Q: What does HSE06 on r²SCAN geometries give for an O atom (neighbours Ga at 1.85 Å (which has 3 O), Ga at 1.90 Å (4 O), In at 2.19 Å (5 O); 3.07 Å from the defect) at an O vacancy (charge +1; the missing O was bonded to 1 In, 1 Ga and 2 Zn; nearest metals Ga at 1.9 Å, Zn at 2.2 Å, Zn at 2.3 Å, In at 2.5 Å and Zn at 3.3 Å) in InGaZnO4 with an amorphous structure (remark: a learned potential made the glass; it may ionize in a larger cell; this form is never the stable one in HSE06)?
A: The spin-up minus spin-down s-electron count in the atomic PAW sphere is 0.008 electrons and the p-orbital spin population in the atom's PAW sphere is 0.036 electrons.